Calculated properties

Formula; Theory; Ideal work of separation [J/m^2]
WC deposited on a bilayer of 1.8-nm-thick HfO2 atop 0.5-nm-thick SiO2, with 2 Y incorporated in the capping plane; DFT-PBE; 4.88